First-principles data

beta-gallium oxide (#12), C-Mg pair (C_O–Mg_Ga), charge 0, spin 1/2, on the O site with 3 Ga at a mean 1.91 Å and the Ga site with 6 O at a mean 2.00 Å, about C1 symmetry, nucleus: Ga with 5 O at 1.97 to 2.08 Å and 1 C at 2.02 Å, 2.02 Å from the atom with the most spin by r2SCAN on HSE06 geometries (remark: the isotropic part lacks core polarization; in a test radical the isotropic part was over 25% off the all-electron value) → isotropic hf interaction constant a of ⁶⁹Ga -58.1 MHz, ⁶⁹Ga anisotropic hyperfine parameter b (A∥ = a + 2b) 6.76 MHz
wurtzite GaN (P63mc), Li on Ga's site next to interstitial H, charge +1, spin 1, about Cs symmetry, nucleus: Ga with 4 N at 1.91 to 1.96 Å, 3.84 Å from the atom with the most spin, mean of 2 alike by r2SCAN on HSE06 geometries (remark: the isotropic part lacks core polarization; in a test radical the isotropic part was over 25% off the all-electron value) → isotropic hf interaction constant a of ⁶⁹Ga -16.1 MHz, ⁶⁹Ga anisotropic hyperfine parameter b (A∥ = a + 2b) 0.87 MHz